Computed values

Crystal  System  Functional  Remark  Result
Au_n cluster (n = 6) adsorbed on a 1T-phase HfS2 monolayer  lowest total energy among the structures sampled, no cluster-surface reaction  HSE06+D3(BJ)//r²SCAN+rVV10  the same calculation in r2SCAN+rVV10 missed its lab check; rests on an intact structure that is metastable against reacting with the surface; the program warned about an electronic state; the flat form isn't level  energy gain per atom on clustering of isolated adatoms (positive if clustering is favourable) 1.25 eV
a 3-atom Sn cluster on W(110)  lowest form found, unreacted with the surface  DFT (PBEsol)  the same calculation in r2SCAN+rVV10 missed its lab check  energy gain per atom on clustering of isolated adatoms (positive if clustering is favourable) 0.16 eV; dissociation energy for loss of one atom as an isolated adatom 0.20 eV
adsorbed platinum cluster of 6 atoms on clean α-Al2O3(0001)  lowest total energy among the structures sampled, no cluster-surface reaction  HSE06+D3(BJ)//r²SCAN+rVV10  the same calculation in r2SCAN+rVV10 missed its lab check; the flat form may be barely stable, or a saddle; the flat form isn't level  energy gain per atom on clustering of isolated adatoms (positive if clustering is favourable) 1.72 eV; E_bind per atom, free-atom reference (positive = stable) 3.96 eV; energy to split into supported clusters of 4 and 2 atoms 2.87 eV
Ti_3 on Si(100)-(2×1) fully terminated by H at one H per dimer atom  putative ground state, reactive adsorption included  r²SCAN+rVV10  this method missed its lab check; an atom lies within the surface; it reacts with the surface, and a lower structure may well be missing  energy gain per atom on clustering of isolated adatoms (positive if clustering is favourable) 1.21 eV; energy per metal atom referenced to the bulk phase of the metal 0.66 eV; E_bind per atom, free-atom reference (positive = stable) 4.21 eV
cluster of 5 Mn atoms on the clean (100) surface of distorted cubic TaN  lowest total energy among the structures sampled, no cluster-surface reaction  DFT (PBEsol)  the same calculation in r2SCAN+rVV10 missed its lab check; rests on an intact structure that is metastable against reacting with the surface; a soft, vacancy-free slab, unlike the real crystal  energy gain per atom on clustering of isolated adatoms (positive if clustering is favourable) 0.88 eV; dissociation energy for loss of one atom as an isolated adatom 1.51 eV; energy to split into supported clusters of 3 and 2 atoms 1.77 eV
6-atom iridium cluster on an unsupported MoS2 monolayer with one out of 16 upper-layer S atoms missing  lowest total energy among the structures sampled, no cluster-surface reaction  DFT (PBEsol)  the same calculation in r2SCAN+rVV10 missed its lab check; each separated part has a vacancy of its own  energy gain per atom on clustering of isolated adatoms (positive if clustering is favourable) -0.02 eV; energy to split into supported clusters of 4 and 2 atoms -0.55 eV; energy to split into supported clusters of 3 and 3 atoms -0.65 eV
Cu_5 cluster supported on a MoTe2 monolayer  lowest total energy among the structures sampled, no cluster-surface reaction  rev-vdW-DF2  the same calculation in r2SCAN+rVV10 missed its lab check  energy gain per atom on clustering of isolated adatoms (positive if clustering is favourable) 0.82 eV; dissociation energy for loss of one atom as an isolated adatom 1.23 eV; energy per metal atom referenced to the bulk phase of the metal 1.43 eV; E_bind per atom, free-atom reference (positive = stable) 2.17 eV; energy to split into supported clusters of 3 and 2 atoms 1.53 eV
Bi5 cluster on Ru(0001)  lowest total energy among the structures sampled, no cluster-surface reaction  RPBE  the same calculation in r2SCAN+rVV10 missed its lab check  energy gain per atom on clustering of isolated adatoms (positive if clustering is favourable) -0.01 eV; E_bind per atom, free-atom reference (positive = stable) 3.59 eV; energy to split into supported clusters of 3 and 2 atoms -0.26 eV
Re_6 cluster supported on a WSe2 monolayer  lowest total energy among the structures sampled, no cluster-surface reaction  HSE06+D3(BJ)//r²SCAN+rVV10  the same calculation in r2SCAN+rVV10 missed its lab check; rests on an intact structure that is metastable against reacting with the surface  energy gain per atom on clustering of isolated adatoms (positive if clustering is favourable) 3.34 eV; energy to split into supported clusters of 4 and 2 atoms 6.31 eV
InP(110)-supported Rh_2 cluster (bare support)  putative ground state, reactive adsorption included  rev-vdW-DF2  the same calculation in r2SCAN+rVV10 missed its lab check; an atom lies within the surface; it reacts with the surface, and a lower structure may well be missing  energy gain per atom on clustering of isolated adatoms (positive if clustering is favourable) 1.26 eV; energy per metal atom referenced to the bulk phase of the metal 0.18 eV; E_bind per atom, free-atom reference (positive = stable) 5.93 eV
a 5-atom Ag cluster on bare ZrN(100)  lowest form found, unreacted with the surface  DFT (PBEsol)  the same calculation in r2SCAN+rVV10 missed its lab check; a larger cell may hold a lower, longer shape  energy gain per atom on clustering of isolated adatoms (positive if clustering is favourable) 0.39 eV; dissociation energy for loss of one atom as an isolated adatom 0.44 eV; energy per metal atom referenced to the bulk phase of the metal 0.76 eV; E_bind per atom, free-atom reference (positive = stable) 2.33 eV; energy to split into supported clusters of 3 and 2 atoms 1.14 eV
W_4 cluster supported on a MoSe2 monolayer  lowest total energy among the structures sampled, no cluster-surface reaction  r²SCAN+rVV10  this method missed its lab check; rests on an intact structure that is metastable against reacting with the surface  energy gain per atom on clustering of isolated adatoms (positive if clustering is favourable) 2.77 eV; dissociation energy for loss of one atom as an isolated adatom 4.75 eV; energy per metal atom referenced to the bulk phase of the metal 4.00 eV; E_bind per atom, free-atom reference (positive = stable) 4.35 eV; energy to split into supported clusters of 2 and 2 atoms 6.01 eV